DFT results

Within a model fitted to full electron-phonon transport (PBEsol, on bands fitted to HSE06's), aluminium vanadate in Cmcm, No. 63 (carriers: holes) is found to have an optimised power factor S²σ for hole doping (directional mean, model calibrated on full matrix elements) of 7.2 μW/(cm K²).

Fe7Te6 in Cmm2 was studied in r2SCAN, where its bulk elastic modulus equals 27 GPa.

Within r2SCAN, a (012) slab of Fe3 Pt1 in Immm, No. 71 is found to have a surface energy σ of 2.25 J/m^2.

Within r2SCAN, Ca1 Nd3 Sc4 Te8 in R3m, No. 160 is found to have a density of 6.02 g cm⁻³, an energy above the convex hull of competing phases of 103 meV atom⁻¹ and a total DOS at the Fermi energy of 0.34 per eV per atom.